Simulation summary

We ran r2SCAN+D3(BJ)-ATM+SOC on a neutral Ru vacancy (8-fold site) in Nb2Ru3Al (P4/mmm) (24-atom cell) and found that its density of states within about 0.4 eV of the Fermi level is 0.490 states/eV per atom.

When a neutral Ga monovacancy (next to 2 Fe and 9 Ga) in MnFeGa12 (Amm2, No. 38) (simulation box of 28 atoms) is calculated with r²SCAN, the density of states within about 0.4 eV of the Fermi level is 0.339 states/eV per atom.